When SnGe2SiO8 in Cmmm is calculated with PET-OMAD-S (machine-learned potential) (remark: without LO-TO splitting), the highest Γ-point phonon frequency is 828 cm-1.